Calculated properties

With r2SCAN+rVV10, we obtain for a parallel bilayer of H-WTe2 on SnS2 sliding from AbC AbA to AbC BcB stacking (site order bottom to top, uppercase = anion, coherently strained layers) (remark: not checked against measurements; rough, as the gap is nearly or fully closed) a peak interlayer shear stress (out of AbC BcB stacking) of 478 MPa.
With DFT-LDA, we obtain for a bilayer of GaSe-type GaInS2 (S-In-Ga-S from the bottom) on SnSe2 sliding from AbC AccA to AbC BaaB stacking (site order bottom to top, uppercase = anion, coherently strained layers) (remark: not checked against measurements) a peak interlayer shear stress (out of AbC AccA stacking) of 331 MPa.